First-principles data

Calculations on CaCu4Sn (F-43m, no. 216) with DFT-PBEsol yield a volume of 15.2 Å³ per atom.
Calculations on TlSbF6 (R-3) with DFT-r2SCAN (remark: without LO-TO splitting) yield a top optical phonon of 629 cm⁻¹.
Calculations on SrThCl6 (R-3, no. 148) (+1.5% shear strain between [11-20] and [0001]) with DFT-PBEsol yield a lowest optical phonon at the zone centre (negative if imaginary) of 47.41 cm⁻¹, a mean electronic relative permittivity of 2.951 and a long-wavelength refractive index (mean over directions) of 1.718.
With DFT-r2SCAN, we obtain for ordered Hg0.5Zn0.5S0.25Te0.75 (Pm, no. 6) a volume of 29.5 Å³ per atom.
With DFT-PBEsol, we obtain for CuAlGe (F-43m) a bulk modulus of 92 GPa.
Calculations on AuPt (P-6m2, no. 187) with DFT-PBEsol (remark: without LO-TO splitting) yield a top optical phonon of 132 cm⁻¹.
With DFT-r2SCAN, we obtain for Ba2Cu (I4/mmm, no. 139) a density of states within about 0.2 eV of the Fermi level of 0.818 states/eV per atom and a mean Fermi velocity of 4.105 10⁵ m/s.
Calculations on Sr2RuAlO6 (Fm-3m, no. 225) with MACE-MPA-0 (machine-learned potential) (remark: not the ground state) yield a longitudinal speed of sound in a polycrystal of 6.884 km/s, a transverse speed of sound in a polycrystal of 3.820 km/s and an elastic Debye temperature of 556.6 K.
Calculations on TaNbAsP (Imm2) with DFT-PBEsol yield an energy of formation of -0.88 eV per atom.
With DFT-r2SCAN, we obtain for Rb2ThAu2Te4 (C2/m, no. 12) a lowest optical phonon at the zone centre (negative if imaginary) of 15.43 cm⁻¹.
With r²SCAN+D3(BJ), we obtain for NbSn3S8 (P-3m1, no. 164) (at 2 GPa) a change in volume of -5.408 %.
With rVV10, we obtain for bromine chloride (Cm, no. 8) a lattice constant a of 8.433 Å, a lattice constant c of 5.950 Å, a density of 3.052 g/cm³, a mean distance to the nearest neighbour of 2.288 Å and a mean distance from Br to its nearest neighbour of 2.288 Å.
Calculations on Sr2AgIn3 (Cm, no. 8) with DFT-PBEsol yield a volume of 27.6 Å³ per atom.
With AM05, we obtain for Zr2TiNb6 (Fmmm, no. 69) a density of states within about 0.4 eV of the Fermi level of 1.455 states/eV per atom.
With DFT-r2SCAN, we obtain for AlInS2Se (Cc, no. 9) a highest zone-centre vibration of the computed cell of 457.2 cm⁻¹ and an energy of mixing from In2S2Se and Al2S2Se in the I41md structure of -3.688 meV/atom.
With DFT-r2SCAN, we obtain for SrLa2SnO6 (R-3) (-4.5% uniaxial strain along [11-20], other dimensions held) (remark: without LO-TO splitting) a top optical phonon of 671 cm⁻¹.
Calculations on IrPdMg2 (Fm-3m, no. 225) with PET-MAD-S 1.6 (machine-learned potential) yield a volume of 15.1 Å³ per atom.
Calculations on La3Zn3SiGe2 (R32, no. 155) with DFT (LDA) yield an energy of formation of -0.69 eV per atom.
In experiments on unstrained BeO (wurtzite, P63mc), the band gap is 10.59 eV. Calculations on BeO (P42/mnm) (+2.4% biaxial strain in the (001) plane) with r²SCAN+rVV10 yield a theoretical smallest direct gap of 7.685 eV.
Calculations on BaPt4Cd (F-43m, no. 216) (-2% biaxial strain in the (001) plane) with DFT-r2SCAN yield a density of 14.82 g/cm³, a mean distance to the nearest neighbour of 2.830 Å, a shortest distance from Ba to its first shell of neighbours of 3.181 Å, a longest distance from Ba to its first shell of neighbours of 3.348 Å and a strain normal to the (001) plane of 2.317 %.
Calculations on TiNiCo5 (P4/mmm, no. 123) with DFT-PBEsol yield an energy of formation of 0.18 eV per atom.
With TM, we obtain for Ag2GaBSSe3 (P1, no. 1) (remark: doubtful: the cell isn't fully relaxed) an energy of formation of -0.25 eV per atom.
Calculations on NbCoSi2 (P4/nmm, no. 129) with DFT-PBEsol yield a volume of 13.4 Å³ per atom.
Calculations on SrLaSbS (R3m, no. 160) with r²SCAN+SOC yield an energy of formation of -1.90 eV per atom.
Calculations on FeCoSnSi3 (C2, no. 5) with DFT-r2SCAN yield an energy of formation of 0.10 eV per atom.
As measured, unstrained CdSe (sphalerite, F-43m) has a band gap of 1.7 eV (300 K, direct). With PBE0, we obtain for zinc-blende CdSe (F-43m) (-1.5% uniaxial strain along [110]) a theoretical smallest direct gap of 2.096 eV, an energy relative to the unstrained cell of 0.956 meV/atom and a uniaxial stress, positive in tension of -0.719 GPa.
With DFT-r2SCAN, we obtain for HfPtNiSi2 (I-4m2, no. 119) a lowest optical phonon at the zone centre (negative if imaginary) of 47.99 cm⁻¹.
With optB88-vdW, we obtain for V4In3 (P6/mmm, no. 191) (on the lattice of Ti4In3) (remark: doubtful) a largest spin moment on one atom of 1.567 μB.
With optPBE-vdW, we obtain for cadmium metagermanate ilmenite (R-3, no. 148) a theoretical band gap of 1.40 eV.
With DFT-HSE06, we obtain for Y6InSnC2 (Fm-3m, no. 225) (on the lattice of Y6SnGeC2) a density of states within about 0.2 eV of the Fermi level of 0.254 states/eV per atom.
With MVS, we obtain for Co2NbSi3 (P-4m2, no. 115) a density of states within about 0.2 eV of the Fermi level of 0.439 states/eV per atom.
Calculations on VFe4AlSn2 (R-3m, no. 166) with DFT-r2SCAN yield a volume of 12.9 Å³ per atom.